DFT results

According to r²SCAN+rVV10, a (210)-oriented surface of ordered In0.5Al0.5N (No. 33) has a γ_surf of 2.11 J m-2.

According to r2SCAN, a (110)-oriented surface of RhCo7Sc8 (No. 221) has a γ_surf of 1.94 J m-2.

At the r²SCAN+rVV10 level, a (103)-oriented surface of MgCuAgGeTe4 (No. 82) shows a γ_surf of 0.49 J m-2.

At the PBEsol level, a (001)-oriented surface of Al12Zn2CdNi3 (No. 123) (spin polarisation off) shows a γ_surf of 1.05 J m-2.